According to DFT-r2SCAN, Ca2CuAu3Ge4 [P-4m2] has a Fermi-level density of states g(EF) in the presence of SOC of 0.34 per eV per atom. According to DFT-r2SCAN, CoNi6Rh2 [C2/m] has a minimum Co–Ni interatomic distance of 2.44 angstrom, a shortest Ni–Ni bond length of 2.44 angstrom and a minimum Ni–Rh interatomic distance of 2.52 angstrom.